Sb$_{4}$Ta$_{2}$O$_{11}$ (space group P$\bar{1}$, No. 2) by mBJ → harmonic average of the effective mass of holes over crystal directions 2.622 m_e